crystal  system  theory  remark  result
SOCl₂ adsorbed on H-terminated Si(100)-(2×1) with one H per dimer atom  molecular adsorption, coverage 0.85 nm⁻²  r2SCAN+rVV10  at best metastable, as a reacted form is lower in r2SCAN+rVV10  surface deformation energy 0.01 eV; E_def(adsorbate) 0.00 eV; interaction energy of adsorbate and substrate frozen in their adsorbed geometries -0.35 eV; ΔEc,nl on adsorption (nonlocal dispersion term) -0.23 eV; zero-point vibrational energy difference upon adsorption 0.01 eV; ω_max of the adsorbate (harmonic) 1242 cm-1
TaCl5 adsorbed on bare amorphous InGaZnO4  coverage 0.86 per nm², intact  r2SCAN+rVV10  partly dissociated, with a bond stretched by over 18%; one small patch, and a learned potential made the glass; a bond of the surface opens  surface deformation energy 3.73 eV; E_def(adsorbate) 2.76 eV; interaction energy of adsorbate and substrate frozen in their adsorbed geometries -10.11 eV; ΔEc,nl on adsorption (nonlocal dispersion term) -0.40 eV; zero-point vibrational energy difference upon adsorption 0.03 eV; ω_max of the adsorbate (harmonic) 409 cm-1
adsorbed Si₂Cl₆ on the NH-terminated TiN(111) surface, with NH groups occupying all of the next N positions  molecular adsorption, coverage 1.08 nm⁻²  r2SCAN+rVV10  an idealized termination  surface deformation energy 0.00 eV; E_def(adsorbate) 0.07 eV; interaction energy of adsorbate and substrate frozen in their adsorbed geometries -0.58 eV; ΔEc,nl on adsorption (nonlocal dispersion term) -0.48 eV
TaCl5 adsorbed on chlorinated rutile TiO2(110), with 2.6 terminal Cl and 2.6 bridging Cl per nm²  coverage 0.87 per nm², intact  r2SCAN+rVV10  -  surface deformation energy 0.77 eV; E_def(adsorbate) 0.93 eV; interaction energy of adsorbate and substrate frozen in their adsorbed geometries -2.77 eV; ΔEc,nl on adsorption (nonlocal dispersion term) -0.57 eV; zero-point vibrational energy difference upon adsorption 0.02 eV; ω_max of the adsorbate (harmonic) 406 cm-1
H₂O/InP(110), clean surface  molecular adsorption, coverage 0.68 nm⁻²  r2SCAN+rVV10  -  surface deformation energy 0.11 eV; E_def(adsorbate) 0.01 eV; interaction energy of adsorbate and substrate frozen in their adsorbed geometries -1.11 eV; ΔEc,nl on adsorption (nonlocal dispersion term) -0.11 eV; zero-point vibrational energy difference upon adsorption 0.09 eV; ω_max of the adsorbate (harmonic) 3560 cm-1
atomic bromine on clean p(2×2)-reconstructed Ge(100) with asymmetric dimers  adsorbate density 0.78 nm^-2  r2SCAN+rVV10  -  surface deformation energy 0.59 eV; interaction energy of adsorbate and substrate frozen in their adsorbed geometries -3.62 eV; ΔEc,nl on adsorption (nonlocal dispersion term) -0.13 eV; zero-point vibrational energy difference upon adsorption 0.02 eV; ω_max of the adsorbate (harmonic) 276 cm-1
InMe3 adsorbed on bare wurtzite ZnO(10-10)  molecular adsorption, coverage 0.75 nm⁻²  r2SCAN+rVV10  partly dissociated, with a bond stretched by over 18%; at best metastable, as a reacted form is lower in r2SCAN+rVV10  surface deformation energy 0.73 eV; E_def(adsorbate) 1.63 eV; interaction energy of adsorbate and substrate frozen in their adsorbed geometries -4.27 eV; ΔEc,nl on adsorption (nonlocal dispersion term) -0.40 eV
Si(OEt)4 adsorbed on Ru(0001), with a quarter layer of O in hcp hollows (2×2)  molecular adsorption, coverage 0.99 nm⁻²  r2SCAN+rVV10  -  surface deformation energy 0.11 eV; E_def(adsorbate) 0.32 eV; interaction energy of adsorbate and substrate frozen in their adsorbed geometries -2.01 eV; ΔEc,nl on adsorption (nonlocal dispersion term) -1.06 eV
AlMe2(OiPr) adsorbed on β-Si3N4(0001) with 6.0 F and 6.0 NH per nm²  molecular adsorption, coverage 0.67 nm⁻²  r2SCAN+rVV10  at best metastable, as a reacted form is lower in r2SCAN+rVV10  surface deformation energy 0.11 eV; E_def(adsorbate) 0.28 eV; interaction energy of adsorbate and substrate frozen in their adsorbed geometries -1.36 eV; ΔEc,nl on adsorption (nonlocal dispersion term) -0.43 eV
Si₂H₆* on m-HfO₂(001) fluorinated with 7.6 bridging F per nm²  molecular adsorption, coverage 0.95 nm⁻²  r2SCAN+rVV10  one of several forms of this termination; the surface is metastable, as it has a lower form  surface deformation energy 0.05 eV; E_def(adsorbate) 0.07 eV; interaction energy of adsorbate and substrate frozen in their adsorbed geometries -0.72 eV; ΔEc,nl on adsorption (nonlocal dispersion term) -0.28 eV
WCl₆ on an otherwise clean Rh(111) surface  molecular adsorption, coverage 1.01 nm⁻²  r2SCAN+rVV10  at best metastable, as a reacted form is lower in r2SCAN+rVV10  surface deformation energy 0.35 eV; E_def(adsorbate) 2.50 eV; interaction energy of adsorbate and substrate frozen in their adsorbed geometries -6.33 eV; ΔEc,nl on adsorption (nonlocal dispersion term) -0.98 eV
AlEt2Cl adsorbed on bare Cu(111)  molecular adsorption, coverage 1.14 nm⁻²  r2SCAN+rVV10  -  surface deformation energy 0.04 eV; E_def(adsorbate) 0.77 eV; interaction energy of adsorbate and substrate frozen in their adsorbed geometries -2.36 eV; ΔEc,nl on adsorption (nonlocal dispersion term) -0.63 eV
BuSH adsorbed on amorphous SiO2 with 4.1 Si-CH3 per nm²  molecular adsorption, coverage 0.69 nm⁻²  r2SCAN+rVV10  one small patch, and a learned potential made the glass  surface deformation energy 0.02 eV; E_def(adsorbate) 0.04 eV; interaction energy of adsorbate and substrate frozen in their adsorbed geometries -0.64 eV; ΔEc,nl on adsorption (nonlocal dispersion term) -0.40 eV
TiCl₄ adsorption complex on hydroxylated rutile SnO₂(110) (4.7 terminal OH/nm², 4.7 bridging OH/nm²)  molecular adsorption, coverage 0.78 nm⁻²  r2SCAN+rVV10  -  surface deformation energy 1.53 eV; E_def(adsorbate) 2.09 eV; interaction energy of adsorbate and substrate frozen in their adsorbed geometries -4.65 eV; ΔEc,nl on adsorption (nonlocal dispersion term) -0.44 eV; zero-point vibrational energy difference upon adsorption 0.02 eV; ω_max of the adsorbate (harmonic) 419 cm-1
Hf(NMe2)4 adsorbed on amorphous Si2N2O with 1.7 NH2, 3.4 OH and 3.4 NH per nm²  coverage 0.85 per nm², intact  r2SCAN+rVV10  one small patch, and a learned potential made the glass; the surface is metastable, as it has a lower form  surface deformation energy 0.33 eV; E_def(adsorbate) 0.62 eV; interaction energy of adsorbate and substrate frozen in their adsorbed geometries -2.29 eV; ΔEc,nl on adsorption (nonlocal dispersion term) -0.80 eV
ScCp3 adsorbed on hydroxylated α-Al2O3(0001), with 15.3 bridging OH per nm²  molecular adsorption, coverage 0.73 nm⁻²  r2SCAN+rVV10  -  surface deformation energy 0.03 eV; E_def(adsorbate) 0.04 eV; interaction energy of adsorbate and substrate frozen in their adsorbed geometries -0.93 eV; ΔEc,nl on adsorption (nonlocal dispersion term) -0.57 eV
adsorbed Mo(CO)₆ on clean Pnma NiSi(010), with b the shortest cell edge  molecular adsorption, coverage 0.89 nm⁻²  r2SCAN+rVV10  the thin slab distorts; the surface is metastable, as it has a lower form; at best metastable, as a reacted form is lower in r2SCAN+rVV10; a bond of the surface opens  surface deformation energy 0.61 eV; E_def(adsorbate) 3.61 eV; interaction energy of adsorbate and substrate frozen in their adsorbed geometries -6.01 eV; ΔEc,nl on adsorption (nonlocal dispersion term) -0.81 eV
adsorbed MoF₆ on the clean (001) surface of C54-TiSi₂  molecular adsorption, coverage 0.64 nm⁻²  r2SCAN+rVV10  partly dissociated, with a bond stretched by over 18%; the thin slab distorts; the surface is metastable, as it has a lower form; at best metastable, as a reacted form is lower in r2SCAN+rVV10; a bond of the surface opens  surface deformation energy 2.13 eV; E_def(adsorbate) 6.80 eV; interaction energy of adsorbate and substrate frozen in their adsorbed geometries -12.52 eV; ΔEc,nl on adsorption (nonlocal dispersion term) -0.46 eV
O₃ adsorbed on OH-terminated 4H-SiC(0001), with one OH on each top Si atom  molecular adsorption, coverage 1.02 nm⁻²  r2SCAN+rVV10  the gap nearly closes, so it's sensitive to the cell and method; an idealized termination  surface deformation energy 0.05 eV; E_def(adsorbate) 0.00 eV; interaction energy of adsorbate and substrate frozen in their adsorbed geometries -0.32 eV; ΔEc,nl on adsorption (nonlocal dispersion term) -0.13 eV; zero-point vibrational energy difference upon adsorption 0.02 eV; ω_max of the adsorbate (harmonic) 1172 cm-1
SiH2(NEt2)2 adsorbed on Si0.5Ge0.5(100)-(2×1), with one H on each dimer atom  coverage 0.41 per nm², intact  r2SCAN+rVV10  one random arrangement of the alloy  surface deformation energy 0.01 eV; E_def(adsorbate) 0.01 eV; interaction energy of adsorbate and substrate frozen in their adsorbed geometries -0.62 eV; ΔEc,nl on adsorption (nonlocal dispersion term) -0.49 eV
H₂O adsorption on isolated single-layer h-BN without a substrate  molecular adsorption, coverage 0.74 nm⁻²  r2SCAN+rVV10  -  surface deformation energy 0.01 eV; E_def(adsorbate) 0.00 eV; interaction energy of adsorbate and substrate frozen in their adsorbed geometries -0.16 eV; ΔEc,nl on adsorption (nonlocal dispersion term) -0.06 eV; zero-point vibrational energy difference upon adsorption 0.04 eV; ω_max of the adsorbate (harmonic) 3881 cm-1
ZrCp(NMe2)3 adsorbed on bare W(110)  molecular adsorption, coverage 0.88 nm⁻²  r2SCAN+rVV10  -  surface deformation energy 0.57 eV; E_def(adsorbate) 1.88 eV; interaction energy of adsorbate and substrate frozen in their adsorbed geometries -6.27 eV; ΔEc,nl on adsorption (nonlocal dispersion term) -1.49 eV
adsorbed TMA on the clean InAs (110) facet  molecular adsorption, coverage 0.64 nm⁻²  r2SCAN+rVV10  -  surface deformation energy 0.19 eV; E_def(adsorbate) 0.58 eV; interaction energy of adsorbate and substrate frozen in their adsorbed geometries -2.02 eV; ΔEc,nl on adsorption (nonlocal dispersion term) -0.35 eV
Cl₂/MgO(100), clean surface  molecular adsorption, coverage 0.71 nm⁻²  r2SCAN+rVV10  -  surface deformation energy 0.08 eV; E_def(adsorbate) 0.18 eV; interaction energy of adsorbate and substrate frozen in their adsorbed geometries -1.01 eV; ΔEc,nl on adsorption (nonlocal dispersion term) -0.14 eV; zero-point vibrational energy difference upon adsorption 0.02 eV; ω_max of the adsorbate (harmonic) 372 cm-1